Compound & Method & Remark & Surface reaction energy ΔE, each adsorbate in its own cell [eV] \\
\hline
elementary step CH$_{2}$C(C)CC(CH)CH* + * → CH$_{2}$C(C)CCCH* + CH* on Ru(10$\bar{1}$5) & optB88-vdW//rev-vdW-DF2 & not checked against measurements & -0.77 \\